Computed values

We ran HSE06 hybrid DFT on NiNb8(110) surface (I4/mmm) (20.3 Å film) (remark: doubtful: it includes the strain energy of another functional's geometry) and found that its surface formation energy is 2.59 J/m². When a Re dopant on a Zr site (Re(Zr)) (4-fold site) in Zr3GeO8 (I-42m) (16.7% Re) is calculated with optB86b-vdW (remark: doubtful: differences from other cells or methods may come from unequal k-meshes, smearings or other settings), the maximum local spin moment is 2.304 μ_B. When SnZn2GeAs4(100) surface (I-4) (11.5 Å film) is calculated with HSE06 hybrid DFT, the ionisation energy is 5.37 eV. We ran BEEF-vdW on a neutral Ge vacancy (site 2 of 3) in FeGe3 (P-1) (32-atom cell) (remark: doubtful) and found that its net spin magnetic moment per cell is 0.305 μ_B and its maximum local spin moment is 0.203 μ_B. We ran rVV10 on SnMgO2 (Pmm2) and found that its atomic volume is 17.8 Å3/atom. We ran r2SCAN meta-GGA on Ga2IrLa5 (Pbam) and found that its calculated band-gap energy is 0.00 eV. When Sn substituting for In (next to 11 Au and 1 In) in Au8In3 (C2/m) (1 in 9) is calculated with r2SCAN meta-GGA, the DOS near E_F (about ±0.4 eV) is 0.280 states/eV per atom. When Mg substituting for Fe in L12 FePt3 (Pm-3m) (1 in 8) is calculated with WC (remark: not the ground state), the DOS near E_F (about ±0.4 eV) is 0.987 states/eV per atom, the degree of spin polarisation around E_F is -31.83 %, the net spin magnetic moment per cell is 29.36 μ_B and the maximum local spin moment is 3.228 μ_B.